Computed values

When Ga2ZnCuSr2 [Ibam] is calculated with r²SCAN, the color coordinate L* is 82, the CIELAB red-green coordinate a* is 0.00, the b* coordinate in CIELAB colour space is 1 and the C* is 1. We ran r²SCAN on Na3Np3HfS8 [R-3m] and found that its NV (300 K) is 1.1e+20 per cm³, its VB1–VB2 splitting in the spin channel of the VBM is 0.00 eV and its energy distance to the opposite-spin VBM is 2.09 eV. We ran r²SCAN on Au3Ca5 [I4/mcm] and found that its density of states at the Fermi level with spin-orbit coupling is 0.57 per eV per atom. When CdBi2GeO6 [Pbcn] is calculated with r²SCAN, the linear pressure coefficient of Eg is 9.9 meV/GPa, the calculated change in band gap per unit volumetric strain is -0.73 eV, the calculated slope of the minimum direct gap vs. ln(V/V0) is -0.73 eV and the B is 73.3 GPa. When CaTl2P2O6 [R-3m] is calculated with r²SCAN, the calculated smallest direct gap is 4.23 eV and the calculated band gap including spin-orbit coupling is 3.65 eV. We ran r²SCAN on Mn2AuGe2 [Pmma] and found that its free-carrier plasma frequency is 3.11 eV, its rms band velocity at the Fermi level is 4.02 ×10⁵ m/s, its ρ·λ is 22.7 ×10⁻¹⁶ Ω m², its min. plasma freq. is 2.65 eV, its highest plasma frequency ωp in any direction is 3.62 eV and its product of bulk resistivity and mean free path (ρ0λ) along the optimal axis is 18.4 ×10⁻¹⁶ Ω m². We ran r²SCAN on Ga4CuIr3Y2 [P-4m2] and found that its heat of formation is -0.71 eV per atom. We ran r²SCAN on Sr3Si2 [P4/mbm] and found that its V/N is 31.8 Å3/atom.